crystal & space group & system & theory & result \\
\hline
Ca₂AuCu₄As₃ & P4̄m2 & -1.2% biaxial strain parallel to (001) & PET-OMAD-S (machine-learned potential) & volume 17.0 Å³ per atom \\
NbAg2 & Immm & - & r2SCAN & bulk modulus 146 GPa \\
ScGa₂N₃ & Amm2 & in the unit cell of ScAl₂N₃ & r2SCAN & hole mass (harmonic mean over directions) 0.415 m_e \\
ordered WS₁.₇₅Te₀.₂₅ & P3m1 & - & rVV10 & volume 19.5 Å³ per atom \\